{"formula": "La8Bi4SbTe3", "sg": "R-3m", "xc": "r2SCAN+rVV10", "calculated fundamental gap including spin–orbit effects [eV]": 0.00}
{"formula": "Ca6ZrO8", "sg": "Fm-3m", "xc": "DFT-r2SCAN", "Bader partial charge averaged over Ca sites [e]": 1.55, "Bader partial charge averaged over Zr sites [e]": 2.56, "Bader partial charge averaged over O sites [e]": -1.48}
{"formula": "Lu4O4Se3", "sg": "Amm2", "xc": "DFT-r2SCAN", "Bader partial charge averaged over Lu sites [e]": 2.13, "Bader partial charge averaged over O sites [e]": -1.42, "Bader partial charge averaged over Se sites [e]": -0.94}
{"formula": "Y3Ni4Ga4", "sg": "I-43m", "xc": "DFT-r2SCAN", "EFG tensor eigenvalue V_zz for Y [×10²¹ V/m²]": -12.4, "Y quadrupolar asymmetry parameter η_Q": 0.00, "EFG tensor eigenvalue V_zz for Ni [×10²¹ V/m²]": -1.04, "Ni quadrupolar asymmetry parameter η_Q": 0.00, "magnitude of the Ni quadrupole coupling constant [MHz]": 4.08, "maximum nickel nuclear quadrupole resonance (NQR) frequency [MHz]": 2.04}
{"formula": "LaY2Pt2", "sg": "P4/mbm", "xc": "DFT-r2SCAN", "average interband ε₂ between 800 and 2500 nm": 42}
{"formula": "Ni3(AsO4)2", "sg": "P-1", "xc": "DFT-HSE06", "calculated direct gap E_g^dir [eV]": 4.11}
{"formula": "K2Li2PuS4", "sg": "C2/m", "xc": "DFT-r2SCAN", "unsigned on-site spin magnetic moment (Pu, w/ SOC) [Bohr magnetons]": 3.80}
{"formula": "La2Mg3Ru2", "sg": "C2/m", "xc": "DFT-r2SCAN", "La-5d N(E_F) per eV per La atom": 0.54, "La-4f N(E_F) per eV per La atom": 0.050, "Ru-4d N(E_F) per eV per Ru atom": 0.62}
{"formula": "K2BaV3F12", "sg": "C2/m", "xc": "r2SCAN+U", "magnetic moment per atom [μB/atom]": 0.39}
{"formula": "C16H26Cl2N4O4Pt", "sg": "P-1", "xc": "r2SCAN+rVV10", "volume [Å³ per atom]": 9.0}
{"formula": "CsAm2Cl8", "sg": "C2/m", "xc": "r2SCAN+rVV10", "density of states at the Fermi level [per eV per atom]": 0.63}
{"formula": "TaV2N", "sg": "C2/m", "xc": "DFT-r2SCAN", "V–N nearest-neighbor distance [Å]": 1.95, "Ta–N nearest-neighbor distance [Å]": 2.20}